Within r2SCAN+rVV10, a shorted capacitor of wurtzite Al0.67Sc0.33N (0001) between Pt(111) electrodes (8 cation planes thick, ordered alloy with zigzag chains of the rarer cation, fcc Pt strained to fit the film, abrupt single-domain model, with W in place of the metal of the electrode's first plane at its top interface) (remark: not checked against measurements; an electrode reconstructed) is found to have a Φ_Bn(P↑) − Φ_Bn(P↓), averaged over both interfaces of 0.20 eV, a [E(P↑) − E(P↓)]/A of 2.11 J/m² and a top electrode (TE) bias at which neither polarisation direction is energetically favoured (first-order approximation) of -0.95 V.
Within TASK on r2SCAN+rVV10 geometries, a shorted capacitor of polar (Pca21) Hf0.5Zr0.5O2 (001) between Ta-ended TaN(111) electrodes (8 cation planes thick, ordered alloy, rock-salt TaN strained to fit the film, abrupt single-domain model, polarization counted from cubic fluorite, with 1/2 N added for each outermost cation at its top interface) (remark: not checked against measurements; an electrode reconstructed) is found to have a Φ_Bn(P↑) − Φ_Bn(P↓), averaged over both interfaces of -0.43 eV.
a shorted capacitor of wurtzite AlN (0001) between Ti-ended TiN(111) electrodes (8 cation planes thick, rock-salt TiN strained to fit the film, abrupt single-domain model, with 2/3 N added for each outermost cation at its top interface) was studied in TASK on r2SCAN+rVV10 geometries (remark: not checked against measurements; an electrode reconstructed), where its Φ_Bn(P↑) − Φ_Bn(P↓), averaged over both interfaces equals -0.42 eV.